Calculations on cleavage of the SnF<sub>2</sub>–F bond in gas-phase SnF<sub>3</sub> with ωB97M-V//ωB97X-D3(BJ) (remark: not checked against measurements) yield a bond cleavage energy at 0 K of 2.57 eV.
With PBEsol + Boltzmann transport with a constant mean free path, we obtain for Zr<sub>5</sub>Pb<sub>3</sub> [P6<sub>3</sub>/mcm, #193] (r2SCAN-optimized geometry) (remark: the same calculation in r2SCAN missed its lab check; a component's sign depends on the scattering that is assumed) an ordinary Hall coefficient for B ∥ a and ω<sub>cτ</sub> ≪ 1 at 295 K (R<sub>H</sub> < 0 for electrons) of -2.93 ×10⁻¹⁰ m³/C, a low-field ordinary Hall coefficient R<sub>H</sub> at 295 K for B ∥ c of 6.71 ×10⁻¹⁰ m³/C and an ordinary Hall effect (OHE) coefficient averaged over orientations at 295 K (weak field, negative for electrons) of 0.283 ×10⁻¹⁰ m³/C.
Calculations on the reaction MoCl5 → MoCl4* + Cl* at a full inhibitor layer of bis(dimethylamino)dimethylsilane (bound by SiMe2(NMe2)2 + H* → SiC4H12N* + C2H7N; 1.7 per nm²) on a-HfO<sub>2</sub> slab with 6.7 surface OH per nm² (1.19 nm² surface unit cell) with rev-vdW-DF2//r²SCAN+rVV10 (remark: not checked against measurements; a surface atom is drawn up, over an unknown barrier; one patch of a glass that a learned potential made) yield a reaction energy to the adsorbed products, relative to the separated reactants of -1.79 eV.
Calculations on the band of the Al-N stretch of NH bonded to Al and Hf (mixed with the motion of the slab's own bonds; one mode per cell) at the reacting site after the step N-H* + Hf(NMe2)4 → N-Hf(NMe2)3* + HNMe2 on NH<sub>2</sub>/H-terminated AlN(10-10) (one NH<sub>2</sub> on each surface Al, one H on each surface N) (0.9 nm² supercell) with DFT (PBEsol) (remark: not checked against measurements; the product may have lower forms) yield an infrared intensity I<sub>⊥</sub> (per cell, field perpendicular to the surface plane) of 4.7 km/mol.
Calculations on the etch reaction Co(s) + 2 CH3COOH(g) → Co(CH3COO)2(g) + H2(g) of bulk Co [P63/mmc] with r²SCAN+rVV10 (remark: another spin state is close in energy) yield a ΔE<sub>rxn</sub> per atom removed (overall reaction) of 1.16 eV.
Calculations on Ta diffusion by exchange with a vacancy in WSi<sub>2</sub> [I4/mmm, #139] (on the W sublattice, in a pair with one W vacancy) with RPBE on r²SCAN geometries (remark: not checked against measurements; a structure wasn't relaxed in its final electronic state; an upper bound; activation energies built on it missed their lab check) yield a barrier to migration parallel to the (001) plane of 6.61 eV, an upper-bound activation energy for migration in three dimensions of 9.25 eV and a highest saddle-point energy for solute jumps, relative to the most stable solute–vacancy pair of 6.16 eV.
Calculations on VO(C<sub>6</sub>H<sub>7</sub>O<sub>7</sub>)(OH)(H<sub>2</sub>O)⁺ (aq) (distorted octahedral, singlet, ligand bound by 1 alcohol O and 2 carboxyl O, protonated at carboxyl O ×3; ligand, in any protonation state: citrate) with ωB97M-V/SMD//B3LYP-D4 with no outer waters yield a Wiberg bond order from V to the ligand's alcohol O of 0.88, a min. Wiberg BO for V–O(carboxyl) of 0.13, a highest WBI among the bonds from V to the ligand's carboxyl O atoms of 0.30, a V–O(oxo) Wiberg bond order of 2.13, a Wiberg bond order of the V–hydroxide bond of 1.01 and a Wiberg bond index for V–O(aqua) of 0.34.
Calculations on wurtzite AlN with 8.33% Mg and 8.33% Hf on the cation sublattice ((0001) film, equibiaxial strain +3%, one SQS realization, cell contents Al<sub>40</sub>Mg<sub>4</sub>Hf<sub>4</sub>N<sub>48</sub>) with r²SCAN+rVV10 (remark: not checked against measurements) yield a cell parameter a of 3.266 Å and a lattice constant c of 4.869 Å.